At the r2SCAN+rVV10 level, Ca<sub>2</sub>AcPaP<sub>4</sub> (space group P2/m, No. 10) shows an atomic volume of 25.9 Å³/atom.